DFT results

formula & case & theory & remark & result \\
\hline
N_O defect in amorphous InGaZnO$_4$ with a low mass density of 5.53 g cm⁻³ & E$_F$ = E$_{CBM}$, μ referenced to ½N$_2$ and ½O$_2$ & DD-PBE0 & a learned potential made the glass; not checked against measurements, and a related check on crystals missed & standard deviation over sites of the formation energy (charge +1) 0.52 eV; standard deviation over sites of the formation energy (charge -1) 0.19 eV \\
amorphous Al$_2$O$_3$ capacitor with Mo(110) electrodes and 6.2 excess O atoms per nm² & Mo atom (bonded to 1 O at 2.08 Å and 8 Mo at 2.56 to 3.20 Å; in the electrode's outer plane) in a stack & LAK ΔSCF on r²SCAN geometries & atoms' shifts narrowly missed their lab check; one small model of the interface; the stack has a lower, rebuilt form & core-level Mo 3d5/2 binding energy (from the Fermi level, calibrated to one measured line) 228.11 eV; core-level Mo 3d binding-energy shift (relative to the mean line inside the electrode) -0.01 eV \\
loss of a C atom from CHC* to the Mo(111) surface, leaving CH* + C* & - & rev-vdW-DF2 & - & C-C distance in the transition state (breaking bond) 3.34 Å; magnitude of the transition state's imaginary frequency (rigid slab) 74 cm-1; net Bader charge on the adsorbate in the transition state -2.01 e; zero-point correction to the forward barrier -0.05 eV \\
fluorinated α-Al2O3(0001), with 5.1 terminal F and 5.1 bridging F per nm² & etch step *AlF2 + HF(g) → *AlF2-F + H (on 1 O) (HF splitting its H-F bond), 1.37 nm² cell & HSE06-D3(BJ)//r²SCAN+rVV10 & not checked against measurements & adsorption energy before reaction (negative if bound) -0.74 eV \\